DFT results

With rev-vdW-DF2, we obtain for the band of the antisymmetric C-H stretch of CH3 bonded to Hf (2 modes per cell) at the reacting site after the step O-H* + Hf(MeCp)2Me(OMe) → O-Hf(MeCp)2Me* + MeOH on α-cristobalite SiO2(101) with 4.9 single silanols per nm² (1.6 nm² cell) (remark: such values missed their lab check in r2SCAN+rVV10; the product may have lower forms) an ω$_{harm}$ (intensity-weighted mean) of 2992 cm-1.
With RPBE at r2SCAN's lattice, we obtain for substitutional N on the P site next to substitutional Cd on the Ga site in 3C-gallium phosphide (charge -1, C3v symmetry, local vibrational mode: the highest of 2, 2-fold degenerate) a harmonic frequency calculated in the 64-atom host supercell with one k-point of 532 cm-1.
With rev-vdW-DF2, we obtain for the band of the N-H stretch of weakly hydrogen-bonded NH bonded to two Si (one mode per cell) at the reacting site after the step N-H* + MoCl5 → N-MoCl4* + HCl on β-Si$_{3}$N$_{4}$(0001) with surface densities of 6.0 nm⁻² for NH$_{2}$ and 6.0 nm⁻² for NH (simulation cell of 1.5 nm²) (remark: such values missed their lab check in r2SCAN+rVV10; other bonds also changed, which the equation doesn't show; the product may have lower forms) a harmonic frequency ω of 3369 cm-1.
With r²SCAN, we obtain for substitutional S on the C site next to substitutional Mg on the Si site in 4H-silicon carbide in P6$_{3}$mc, no. 186 (4H polytype, charge 0, C3v symmetry, local vibrational mode: the 3rd highest of 3, mostly of atoms other than the defect's Mg, in a phonon gap) (remark: its lab check passed, but had no case like this) a harmonic frequency ω of 696 cm-1.
With r2SCAN+rVV10, we obtain for the band of the umbrella of CH3 bonded to C (2 modes per cell) at the reacting site after the step ZnEt* → Zn* + Et* (earlier: ZnEt2 dissociates at its bond to Et) on bare Ru(0001) (1.0 nm² cell) (remark: such values missed their lab check in r2SCAN+rVV10; the product may have lower forms) an ω$_{harm}$ (intensity-weighted mean) of 1372 cm-1 and a harmonic freq. (deuterated, H → D) of 1076 cm-1.
Calculations on interstitial H next to substitutional Zr on the La site in A-lanthanum oxide (charge +2, C1 symmetry, local vibrational mode: the highest of 3 found about its light atoms, mainly a stretch of O-H) with RPBE at r2SCAN's lattice (remark: the structure may be metastable in r2SCAN; further local modes may be missing; rough, as the stretch pulls hard on its neighbours) yield a harmonic frequency ω of 3092 cm-1.
With r2SCAN+rVV10, we obtain for the band of the N-C stretch of CH3 bonded to N (mixed with the C-C stretch of CH3 bonded to C; N-C stretch of CH2 bonded to C and N; 2 modes per cell) at the reacting site after the step N-H* + Hf(NEtMe)4 → N-Hf(NEtMe)3* + HNEtMe on Si(100)-(2×1) surface made up of H–Si–Si–NH$_{2}$ dimers with all NH$_{2}$ groups on one side of the row (simulation cell of 1.2 nm²) (remark: the product may have lower forms) an ω$_{harm}$ (intensity-weighted mean) of 997 cm-1.
Calculations on the band of the O-H stretch of hydrogen-bonded OH bonded to two Al (the higher in wavenumber of 2 such; one mode per cell) at the reacting site after the step O-H* + O-HfCl3* → (O)2HfCl2* + HCl (earlier: HfCl4 binds at O-H and loses Cl as HCl) on hydroxylated α-Al$_{2}$O$_{3}$(0001) surface with 15.3 bridging OH groups per nm² (simulation cell of 1.4 nm²) with GGA-PBEsol (remark: such values missed their lab check in r2SCAN+rVV10; the product may have lower forms) yield a harmonic frequency ω of 3499 cm-1.